Al$_7$P$_2$As$_3$Sb$_2$ in R3m, #160; SevenNet-l3i5 (machine-learned potential) (remark: without LO-TO splitting); maximum zone-center phonon frequency (no LO-TO splitting): 409 cm-1